Simulation summary

formula  space group  theory  formation energy [eV per atom]
Y3ScSi3  Pnma  DFT (r2SCAN)  -0.8